a-Ga-Zn-O (cation ratio Ga:Zn = 2:1), Ga atom (neighbours O at 1.86, 1.89, 1.91, 1.91 and 2.29 Å; nearest metal Ga at 2.83 Å; 4.52 Å from the defect) at an O vacancy (charge +1; the missing O was bonded to 2 Ga and 1 Zn; nearest metals Zn at 1.9 Å, Ga at 1.9 Å, Ga at 2.5 Å, Ga at 3.1 Å and Ga at 3.2 Å) | LAK on r²SCAN geometries (remark: not checked against measurements; a learned potential made the glass; the isotropic part lacks core polarization; this form is never the stable one in HSE06) | Ga-69 isotropic HFCC: 45.8 MHz | principal ⁶⁹Ga hyperfine coupling constant of smallest magnitude: 43.8 MHz | ⁶⁹Ga HFC tensor principal value of intermediate magnitude: 44.2 MHz | ⁶⁹Ga HFC tensor principal value of greatest magnitude: 49.5 MHz
low-density a-InGaZnO4 model with ρ = 4.75 g·cm⁻³, Ga atom (neighbours O at 1.88, 1.90 and 1.92 Å; nearest metal Ga at 2.81 Å; 1.78 Å from the defect) with the most spin in its sphere at an O vacancy holding two H (charge +1; as H2; the missing O was bonded to 1 Ga and 2 Zn; nearest metals Ga at 1.8 Å, Zn at 2.6 Å, Zn at 2.8 Å, In at 3.1 Å and Ga at 3.7 Å) | LAK on r²SCAN geometries (remark: not checked against measurements; a learned potential made the glass; the structure isn't a minimum in HSE06; the isotropic part lacks core polarization; this form is never the stable one in HSE06) | Ga-69 isotropic HFCC: 3029 MHz | principal ⁶⁹Ga hyperfine coupling constant of smallest magnitude: 2953 MHz | ⁶⁹Ga HFC tensor principal value of intermediate magnitude: 2955 MHz | ⁶⁹Ga HFC tensor principal value of greatest magnitude: 3180 MHz
a-Ga-Zn-O (cation ratio Ga:Zn = 1:1), Ga atom (neighbours O at 1.81, 1.86 and 1.89 Å; nearest metal Zn at 2.54 Å; 2.2 Å from the defect) with the most spin in its sphere at an O vacancy holding one H (charge 0; as H on metal; the missing O was bonded to 1 Ga and 3 Zn; nearest metals Zn at 1.7 Å, Zn at 2.0 Å, Ga at 2.2 Å, Zn at 2.7 Å and Ga at 3.3 Å) | LAK on r²SCAN geometries (remark: not checked against measurements; a learned potential made the glass; the isotropic part lacks core polarization; this form is never the stable one in HSE06) | Ga-69 isotropic HFCC: 1511 MHz | principal ⁶⁹Ga hyperfine coupling constant of smallest magnitude: 1439 MHz | ⁶⁹Ga HFC tensor principal value of intermediate magnitude: 1447 MHz | ⁶⁹Ga HFC tensor principal value of greatest magnitude: 1646 MHz
am-Ga2O3, Ga atom (neighbours O at 1.86, 1.88, 1.91, 1.99 and 2.06 Å; nearest metal Ga at 2.95 Å; 4.65 Å from the defect) at an O vacancy (charge +1; the missing O was bonded to 3 Ga; nearest metals Ga at 1.7 Å, Ga at 2.0 Å, Ga at 2.3 Å, Ga at 3.3 Å and Ga at 3.3 Å) | HSE06 on r²SCAN geometries (remark: not checked against measurements; a learned potential made the glass; this method's Ga and In couplings were 30 to 70% too small in two measured radicals; the isotropic part lacks core polarization; this form is never the stable one in HSE06) | Ga-69 isotropic HFCC: 55.3 MHz | principal ⁶⁹Ga hyperfine coupling constant of smallest magnitude: 53.0 MHz | ⁶⁹Ga HFC tensor principal value of intermediate magnitude: 53.2 MHz | ⁶⁹Ga HFC tensor principal value of greatest magnitude: 59.6 MHz
amorphous In-Ga oxide (In:Ga = 1:5), Ga atom (neighbours O at 1.84, 1.86 and 1.90 Å; nearest metal Ga at 2.91 Å; 1.82 Å from the defect) with the most spin in its sphere at an O vacancy (charge +1; the missing O was bonded to 3 Ga; nearest metals Ga at 1.8 Å, Ga at 1.8 Å, Ga at 2.0 Å, Ga at 3.3 Å and Ga at 3.5 Å) | DFT-r2SCAN (remark: not checked against measurements; a learned potential made the glass; this method's Ga and In couplings were 30 to 70% too small in two measured radicals; the isotropic part lacks core polarization; this form is never the stable one in HSE06) | Ga-69 isotropic HFCC: 2190 MHz | principal ⁶⁹Ga hyperfine coupling constant of smallest magnitude: 2116 MHz | ⁶⁹Ga HFC tensor principal value of intermediate magnitude: 2121 MHz | ⁶⁹Ga HFC tensor principal value of greatest magnitude: 2332 MHz
a-Ga-Zn-O (cation ratio Ga:Zn = 5:1), Ga atom (neighbours O at 1.85, 1.91 and 1.92 Å; nearest metal Zn at 2.86 Å; 1.73 Å from the defect) with the most spin in its sphere at an O vacancy holding two H (charge +1; as H2; the missing O was bonded to 3 Ga; nearest metals Ga at 1.7 Å, Ga at 2.6 Å, Ga at 2.8 Å, Ga at 2.9 Å and Ga at 3.4 Å) | HSE06 on r²SCAN geometries (remark: not checked against measurements; a learned potential made the glass; this method's Ga and In couplings were 30 to 70% too small in two measured radicals; the isotropic part lacks core polarization; this form is never the stable one in HSE06) | Ga-69 isotropic HFCC: 4131 MHz | principal ⁶⁹Ga hyperfine coupling constant of smallest magnitude: 4045 MHz | ⁶⁹Ga HFC tensor principal value of intermediate magnitude: 4046 MHz | ⁶⁹Ga HFC tensor principal value of greatest magnitude: 4302 MHz
amorphous In-Ga-Zn-O (In:Ga:Zn = 1:3:6), Ga atom (neighbours O at 1.86, 1.93 and 1.94 Å; nearest metal Zn at 2.84 Å; 1.7 Å from the defect) with the most spin in its sphere at an O vacancy (charge +1; the missing O was bonded to 1 Ga and 3 Zn; nearest metals Ga at 1.7 Å, Zn at 2.1 Å, Zn at 2.4 Å, Zn at 2.7 Å and Zn at 3.3 Å) | DFT-r2SCAN (remark: not checked against measurements; a learned potential made the glass; this method's Ga and In couplings were 30 to 70% too small in two measured radicals; the isotropic part lacks core polarization; this form is never the stable one in HSE06) | Ga-69 isotropic HFCC: 2775 MHz | principal ⁶⁹Ga hyperfine coupling constant of smallest magnitude: 2717 MHz | ⁶⁹Ga HFC tensor principal value of intermediate magnitude: 2720 MHz | ⁶⁹Ga HFC tensor principal value of greatest magnitude: 2887 MHz